Simulation summary

When CsSrSbSe4 in No. 11 is calculated with r2SCAN+rVV10, the ⟨V_Bader⟩(Cs) is 39.2 Å^3, the ⟨V_Bader⟩(Sr) is 20.2 Å^3, the ⟨V_Bader⟩(Sb) is 21.2 Å^3 and the ⟨V_Bader⟩(Se) is 40.1 Å^3.
When ScIrPdZn in No. 216 is calculated with r²SCAN, the ⟨V_Bader⟩(Sc) is 9.4 Å^3, the ⟨V_Bader⟩(Ir) is 22.0 Å^3, the ⟨V_Bader⟩(Pd) is 18.0 Å^3 and the ⟨V_Bader⟩(Zn) is 11.8 Å^3.
When Zr4Cu3 in No. 139 is calculated with r²SCAN, the ⟨V_Bader⟩(Zr) is 18.1 Å^3 and the ⟨V_Bader⟩(Cu) is 17.5 Å^3.
When SrIn2As in No. 38 is calculated with r2SCAN+rVV10, the ⟨V_Bader⟩(Sr) is 19.9 Å^3, the ⟨V_Bader⟩(In) is 29.5 Å^3 and the ⟨V_Bader⟩(As) is 32.7 Å^3.
When CaPtZnSi2 in I-4m2 is calculated with r²SCAN, the ⟨V_Bader⟩(Ca) is 13.0 Å^3, the ⟨V_Bader⟩(Pt) is 24.3 Å^3, the ⟨V_Bader⟩(Zn) is 13.8 Å^3 and the ⟨V_Bader⟩(Si) is 17.5 Å^3.
When Li5In4 in No. 164 is calculated with r²SCAN, the ⟨V_Bader⟩(Li) is 4.1 Å^3 and the ⟨V_Bader⟩(In) is 38.3 Å^3.
When Sc6Fe2Al in No. 71 is calculated with r²SCAN, the ⟨V_Bader⟩(Sc) is 15.0 Å^3, the ⟨V_Bader⟩(Fe) is 27.8 Å^3 and the ⟨V_Bader⟩(Al) is 37.6 Å^3.
We ran r2SCAN+rVV10 on K3Ce3HgSe8 in C2/m and found that its ⟨V_Bader⟩(K) is 22.1 Å^3, its ⟨V_Bader⟩(Ce) is 20.2 Å^3, its ⟨V_Bader⟩(Hg) is 24.8 Å^3 and its ⟨V_Bader⟩(Se) is 39.1 Å^3.
We ran r²SCAN on Bi4Cu3V2O14 in No. 2 and found that its ⟨V_Bader⟩(Bi) is 18.5 Å^3, its ⟨V_Bader⟩(Cu) is 10.3 Å^3, its ⟨V_Bader⟩(V) is 7.5 Å^3 and its ⟨V_Bader⟩(O) is 13.5 Å^3.
When Cd3Ge5Cl16 in No. 8 is calculated with r2SCAN+rVV10, the ⟨V_Bader⟩(Cd) is 16.0 Å^3, the ⟨V_Bader⟩(Ge) is 17.7 Å^3 and the ⟨V_Bader⟩(Cl) is 31.5 Å^3.
We ran r²SCAN on PuFe2GeC in Cmcm and found that its ⟨V_Bader⟩(Pu) is 18.3 Å^3, its ⟨V_Bader⟩(Fe) is 12.1 Å^3, its ⟨V_Bader⟩(Ge) is 17.2 Å^3 and its ⟨V_Bader⟩(C) is 12.2 Å^3.
We ran r2SCAN+U+rVV10 on TlFe2I8 in No. 12 and found that its ⟨V_Bader⟩(Tl) is 26.3 Å^3, its ⟨V_Bader⟩(Fe) is 14.1 Å^3 and its ⟨V_Bader⟩(I) is 48.7 Å^3.
We ran r²SCAN on La2ScPt4Ge3 in No. 115 and found that its ⟨V_Bader⟩(La) is 21.4 Å^3, its ⟨V_Bader⟩(Sc) is 11.1 Å^3, its ⟨V_Bader⟩(Pt) is 24.2 Å^3 and its ⟨V_Bader⟩(Ge) is 16.7 Å^3.
We ran r2SCAN+U on La3VO6 in No. 36 and found that its ⟨V_Bader⟩(La) is 18.9 Å^3, its ⟨V_Bader⟩(V) is 10.3 Å^3 and its ⟨V_Bader⟩(O) is 15.5 Å^3.
When LaNiAsN in No. 129 is calculated with r²SCAN, the ⟨V_Bader⟩(La) is 19.9 Å^3, the ⟨V_Bader⟩(Ni) is 12.5 Å^3, the ⟨V_Bader⟩(As) is 16.3 Å^3 and the ⟨V_Bader⟩(N) is 15.0 Å^3.
When KLiAgCl3 in No. 11 is calculated with r2SCAN+rVV10, the ⟨V_Bader⟩(K) is 20.5 Å^3, the ⟨V_Bader⟩(Li) is 3.5 Å^3, the ⟨V_Bader⟩(Ag) is 19.1 Å^3 and the ⟨V_Bader⟩(Cl) is 31.0 Å^3.
When CsH2 in No. 12 is calculated with r²SCAN, the ⟨V_Bader⟩(Cs) is 41.6 Å^3 and the ⟨V_Bader⟩(H) is 15.1 Å^3.
When TiVCu in No. 129 is calculated with r²SCAN, the ⟨V_Bader⟩(Ti) is 11.4 Å^3, the ⟨V_Bader⟩(V) is 15.4 Å^3 and the ⟨V_Bader⟩(Cu) is 15.2 Å^3.
When Co2PdTe4 in No. 227 is calculated with r²SCAN, the ⟨V_Bader⟩(Co) is 12.3 Å^3, the ⟨V_Bader⟩(Pd) is 23.4 Å^3 and the ⟨V_Bader⟩(Te) is 27.1 Å^3.
When Na2Pb3HfS6 in No. 12 is calculated with r²SCAN, the ⟨V_Bader⟩(Na) is 9.3 Å^3, the ⟨V_Bader⟩(Pb) is 24.7 Å^3, the ⟨V_Bader⟩(Hf) is 12.7 Å^3 and the ⟨V_Bader⟩(S) is 30.2 Å^3.
When CaMgTi2O6 in C2/c is calculated with r²SCAN, the ⟨V_Bader⟩(Ca) is 12.0 Å^3, the ⟨V_Bader⟩(Mg) is 4.8 Å^3, the ⟨V_Bader⟩(Ti) is 8.1 Å^3 and the ⟨V_Bader⟩(O) is 15.4 Å^3.
We ran r²SCAN on BaZn3(CO3)4 in R32 and found that its ⟨V_Bader⟩(Ba) is 21.6 Å^3, its ⟨V_Bader⟩(Zn) is 9.0 Å^3, its ⟨V_Bader⟩(C) is 3.1 Å^3 and its ⟨V_Bader⟩(O) is 13.2 Å^3.
We ran r2SCAN+rVV10 on C13H12BrF3O2 in No. 4 and found that its ⟨V_Bader⟩(C) is 9.3 Å^3, its ⟨V_Bader⟩(H) is 6.1 Å^3, its ⟨V_Bader⟩(O) is 16.8 Å^3, its ⟨V_Bader⟩(Br) is 34.3 Å^3 and its ⟨V_Bader⟩(F) is 15.7 Å^3.
We ran r2SCAN+rVV10 on C6H7NO3 in No. 11 and found that its ⟨V_Bader⟩(C) is 8.6 Å^3, its ⟨V_Bader⟩(H) is 6.0 Å^3, its ⟨V_Bader⟩(O) is 14.1 Å^3 and its ⟨V_Bader⟩(N) is 15.0 Å^3.
When Li2PbI4 in No. 12 is calculated with r2SCAN+rVV10, the ⟨V_Bader⟩(Li) is 4.3 Å^3, the ⟨V_Bader⟩(Pb) is 26.8 Å^3 and the ⟨V_Bader⟩(I) is 51.6 Å^3.
When V3Ni2Rh3 in Immm is calculated with r²SCAN, the ⟨V_Bader⟩(V) is 9.5 Å^3, the ⟨V_Bader⟩(Ni) is 11.8 Å^3 and the ⟨V_Bader⟩(Rh) is 16.6 Å^3.
We ran r2SCAN+rVV10 on BaInN in No. 12 and found that its ⟨V_Bader⟩(Ba) is 28.9 Å^3, its ⟨V_Bader⟩(In) is 34.3 Å^3 and its ⟨V_Bader⟩(N) is 16.4 Å^3.
When LaMnS3 in Pnma is calculated with r²SCAN, the ⟨V_Bader⟩(La) is 19.9 Å^3, the ⟨V_Bader⟩(Mn) is 10.3 Å^3 and the ⟨V_Bader⟩(S) is 23.8 Å^3.
We ran r²SCAN on Sc6BiAs3P2 in No. 12 and found that its ⟨V_Bader⟩(Sc) is 11.2 Å^3, its ⟨V_Bader⟩(Bi) is 35.0 Å^3, its ⟨V_Bader⟩(As) is 30.4 Å^3 and its ⟨V_Bader⟩(P) is 29.2 Å^3.
When CrTiTe4 in No. 12 is calculated with r2SCAN+rVV10, the ⟨V_Bader⟩(Cr) is 11.9 Å^3, the ⟨V_Bader⟩(Ti) is 10.8 Å^3 and the ⟨V_Bader⟩(Te) is 34.5 Å^3.
When Mo2Pt in No. 12 is calculated with r²SCAN, the ⟨V_Bader⟩(Mo) is 14.2 Å^3 and the ⟨V_Bader⟩(Pt) is 17.6 Å^3.
When Cd5TeS4 in No. 156 is calculated with r2SCAN+rVV10, the ⟨V_Bader⟩(Cd) is 21.3 Å^3, the ⟨V_Bader⟩(Te) is 39.8 Å^3 and the ⟨V_Bader⟩(S) is 30.4 Å^3.